First-principles data

formula & space group & functional & remark & result \\
\hline
NdHfIr & #129 & r2SCAN & - & elongation of the equilibrium shape 1; flatness of the equilibrium shape 1.37; share of the equilibrium shape on its main form of face 29 %; mean surface energy of the equilibrium shape 1.35 J/m²; formation energy of a 5 nm particle -0.514 eV per atom; sphericity of the equilibrium shape 0.93 \\
Y5Ge2O12 & C2/m & r2SCAN & - & elongation of the equilibrium shape 1.17; flatness of the equilibrium shape 1.13; share of the equilibrium shape on its main form of face 42 %; mean surface energy of the equilibrium shape 1.01 J/m²; formation energy of a 5 nm particle -3.042 eV per atom; sphericity of the equilibrium shape 0.89 \\
MgPd6Sn & #123 & r2SCAN+rVV10 & - & elongation of the equilibrium shape 1.01; flatness of the equilibrium shape 1; mean surface energy of the equilibrium shape 1.658 J/m²; formation energy of a 5 nm particle -0.281 eV per atom; sphericity of the equilibrium shape 0.94 \\
mullite-type Bi2Ga4O9 & - & r2SCAN+rVV10 & - & elongation of the equilibrium shape 1.11; flatness of the equilibrium shape 1.06; share of the equilibrium shape on its main form of face 25 %; mean surface energy of the equilibrium shape 1.15 J/m²; formation energy of a 5 nm particle -1.776 eV per atom; sphericity of the equilibrium shape 0.92 \\
Mo3Se4 & R-3 & r2SCAN & - & elongation of the equilibrium shape 1; flatness of the equilibrium shape 1.05; mean surface energy of the equilibrium shape 0.311 J/m²; formation energy of a 5 nm particle -0.544 eV per atom \\
SrMg2Ag4 & #139 & r2SCAN+rVV10 & - & elongation of the equilibrium shape 1; flatness of the equilibrium shape 1.04; share of the equilibrium shape on its main form of face 39 %; mean surface energy of the equilibrium shape 0.975 J/m²; formation energy of a 5 nm particle -0.051 eV per atom; sphericity of the equilibrium shape 0.97 \\
K2HfO3 & #193 & r2SCAN & - & elongation of the equilibrium shape 1.27; flatness of the equilibrium shape 1; share of the equilibrium shape on its main form of face 50 %; mean surface energy of the equilibrium shape 0.62 J/m²; formation energy of a 5 nm particle -2.647 eV per atom; sphericity of the equilibrium shape 0.93 \\
Sc4GaTe3 & #13 & r2SCAN+rVV10 & - & elongation of the equilibrium shape 1.04; flatness of the equilibrium shape 1.04; share of the equilibrium shape on its main form of face 51 %; mean surface energy of the equilibrium shape 0.738 J/m²; formation energy of a 5 nm particle -1.027 eV per atom; sphericity of the equilibrium shape 0.85 \\
TlAgTe & #62 & r2SCAN+rVV10 & - & elongation of the equilibrium shape 1.02; flatness of the equilibrium shape 1.102; share of the equilibrium shape on its main form of face 21 %; mean surface energy of the equilibrium shape 0.43 J/m²; formation energy of a 5 nm particle -0.150 eV per atom; sphericity of the equilibrium shape 0.97 \\
Sr2As & #139 & r2SCAN+rVV10 & with most of the surface rearranged & elongation of the equilibrium shape 1.41; flatness of the equilibrium shape 1; share of the equilibrium shape on its main form of face 36 %; mean surface energy of the equilibrium shape 0.52 J/m²; formation energy of a 5 nm particle -0.927 eV per atom; sphericity of the equilibrium shape 0.92 \\
TlSc3N2 & #194 & r2SCAN & - & elongation of the equilibrium shape 1.32; flatness of the equilibrium shape 1; share of the equilibrium shape on its main form of face 32 %; mean surface energy of the equilibrium shape 1.49 J/m²; formation energy of a 5 nm particle -1.408 eV per atom; sphericity of the equilibrium shape 0.93 \\
KRh2Sn & #194 & r2SCAN & - & elongation of the equilibrium shape 1; flatness of the equilibrium shape 2.09; share of the equilibrium shape on its main form of face 39 %; mean surface energy of the equilibrium shape 0.73 J/m²; formation energy of a 5 nm particle 0.117 eV per atom; sphericity of the equilibrium shape 0.86 \\
Ba2GaGe & #38 & r2SCAN+rVV10 & - & elongation of the equilibrium shape 1.13; flatness of the equilibrium shape 1.56; share of the equilibrium shape on its main form of face 41 %; mean surface energy of the equilibrium shape 0.55 J/m²; formation energy of a 5 nm particle -0.465 eV per atom; sphericity of the equilibrium shape 0.86 \\
Ba4ZrNb9O18 & #139 & r2SCAN & - & elongation of the equilibrium shape 1; flatness of the equilibrium shape 1.188; share of the equilibrium shape on its main form of face 42 %; mean surface energy of the equilibrium shape 1.36 J/m²; formation energy of a 5 nm particle -2.734 eV per atom; sphericity of the equilibrium shape 0.87 \\
BeZnSi2As4 & #82 & r2SCAN+rVV10 & - & elongation of the equilibrium shape 1.07; flatness of the equilibrium shape 1; share of the equilibrium shape on its main form of face 43 %; mean surface energy of the equilibrium shape 1.06 J/m²; formation energy of a 5 nm particle -0.105 eV per atom; sphericity of the equilibrium shape 0.95 \\
Sc3MgAl & #63 & r2SCAN & - & elongation of the equilibrium shape 1; flatness of the equilibrium shape 1.01; share of the equilibrium shape on its main form of face 37 %; mean surface energy of the equilibrium shape 1.31 J/m²; formation energy of a 5 nm particle -0.005 eV per atom; sphericity of the equilibrium shape 0.95 \\
Ag2HgSiSeS3 & #8 & r2SCAN+rVV10 & - & elongation of the equilibrium shape 1.1; share of the equilibrium shape on its main form of face 31 %; sphericity of the equilibrium shape 0.93 \\
hexagonal InGaO3 & #194 & r2SCAN & - & elongation of the equilibrium shape 1.486; flatness of the equilibrium shape 1; share of the equilibrium shape on its main form of face 47 %; mean surface energy of the equilibrium shape 1.33 J/m²; formation energy of a 5 nm particle -1.845 eV per atom; sphericity of the equilibrium shape 0.91 \\
SrLaPt2P2 & #194 & r2SCAN & - & elongation of the equilibrium shape 1; flatness of the equilibrium shape 1.08; mean surface energy of the equilibrium shape 0.97 J/m²; formation energy of a 5 nm particle -1.239 eV per atom; sphericity of the equilibrium shape 0.92 \\
TiTa2B2 & #127 & r2SCAN & - & elongation of the equilibrium shape 1.03; flatness of the equilibrium shape 1; share of the equilibrium shape on its main form of face 33 %; mean surface energy of the equilibrium shape 3.168 J/m²; formation energy of a 5 nm particle -0.435 eV per atom; sphericity of the equilibrium shape 0.97 \\
WP4 & #15 & r2SCAN & - & elongation of the equilibrium shape 1.08; flatness of the equilibrium shape 1.016; share of the equilibrium shape on its main form of face 44 %; mean surface energy of the equilibrium shape 1.10 J/m²; formation energy of a 5 nm particle -0.139 eV per atom; sphericity of the equilibrium shape 0.90 \\
ScNi2Ga & Fm-3m & r2SCAN & - & elongation of the equilibrium shape 1; flatness of the equilibrium shape 1; mean surface energy of the equilibrium shape 1.506 J/m²; formation energy of a 5 nm particle -0.395 eV per atom; sphericity of the equilibrium shape 0.91 \\
Zr6Co23 & #225 & r2SCAN+rVV10 & - & elongation of the equilibrium shape 1; flatness of the equilibrium shape 1; mean surface energy of the equilibrium shape 2.763 J/m²; formation energy of a 5 nm particle 0.079 eV per atom; sphericity of the equilibrium shape 0.97 \\
CaNiBN & #129 & r2SCAN & - & elongation of the equilibrium shape 1; flatness of the equilibrium shape 1.61; share of the equilibrium shape on its main form of face 57 %; mean surface energy of the equilibrium shape 1.08 J/m²; formation energy of a 5 nm particle -0.870 eV per atom; sphericity of the equilibrium shape 0.85 \\